When C<sub>10</sub>H<sub>10</sub>FNO<sub>3</sub>S (P-1) is calculated with r2SCAN+rVV10, the DOS effective mass m<sub>d</sub>* of the conduction band is 5.9 m0, the N<sub>c</sub> at 300 K is 3.6e+20 per cm³, the energy difference between the first and second conduction bands is 0.17 eV, the m<sub>h</sub> is 7.8 m0, the effective hole mass for density of states calculations is 8.6 m0 and the effective DOS N<sub>v</sub> (T = 300 K) is 6.3e+20 per cm³.